First-principles data

Compound & Symmetry & System & Functional & Valence band maximum below the vacuum level [eV] \\
\hline
Na2BaCe2As4 & R-3m & (0001) surface & r2SCAN+rVV10 & 2.57 \\
BCsK2N2 & #139 & (101) surface & r2SCAN+rVV10 & 1.16 \\
LaAuO2 (lanthanum gold oxide) & #166 & (01-12) surface & DFT (r2SCAN) & 4.82 \\
YSF (yttrium fluorosulfide) & #166 & (0001) surface & DFT (r2SCAN) & 6.89 \\
CaHBr & P4/nmm & (001) surface & r2SCAN+rVV10 & 7.15 \\
alpha-ZrNCl & Pmmn & (001) surface & vdW-DF-cx & 6.54 \\
Li2CN2 (lithium cyanamide) & #139 & (101) surface & r2SCAN+rVV10 & 4.67 \\
natrite (sodium carbonate) & - & (001) surface & r2SCAN+rVV10 & 4.01 \\
tetragonal ZrOS & P4/nmm & (001) surface & r2SCAN+D4 & 6.96 \\
BiSCl & P21/m & (100) surface & r2SCAN+rVV10 & 6.47 \\
Ba2Pb2Ti3O10 & C2 & (001) surface & r2SCAN+rVV10 & 5.31 \\
CsCaP (cesium calcium phosphide) & #129 & (001) surface & r2SCAN+rVV10 & 2.04 \\